First-principles data

- MnO32Y15 (Cm): DFT (r2SCAN) (remark: the magnetic order is undecided) net magnetic moment 0.08 μB/atom
- Pd2Te (Pnma): DFT (r2SCAN) net magnetic moment 0.00 μB/atom
- O64Sc31Sr16Y (Cm): DFT (r2SCAN) net magnetic moment 0.00 μB/atom
- CoGe4Y2 (Amm2): DFT (r2SCAN) net magnetic moment 0.00 μB/atom
- orthorhombic O4SrU: DFT (r2SCAN) net magnetic moment 0.00 μB/atom
- Mg5Zn2 (Ibam): DFT (r2SCAN) net magnetic moment 0.00 μB/atom
- AgAlP2Se6 (C2): HSE06+D3 net magnetic moment 0.00 μB/atom
- BiN (Fm-3m): DFT (r2SCAN) net magnetic moment 0.00 μB/atom
- K3O6RbTe2 (P-3): DFT (r2SCAN) net magnetic moment 0.00 μB/atom
- BaLiSb (P6_3/mmc): DFT (r2SCAN) net magnetic moment 0.00 μB/atom
- V7O13 (P-1): r2SCAN+U net magnetic moment 0.45 μB/atom
- γ′-GaSe (R-3m): r2SCAN+rVV10 net magnetic moment 0.00 μB/atom